Calculated properties

## TiVO4 (No. 113), ε_biax = +1.5% in the (100) plane
GGA-PBEsol results
remark: doubtful
energy relative to the unstrained cell: 4.064 meV/atom

## TaNbP2 (Imm2), +1.6% biaxial strain in the (001) plane, other dimensions held
GGA-PBE results
energy relative to the unstrained cell: 11.94 meV/atom
mean in-plane stress, positive in tension: 7.414 GPa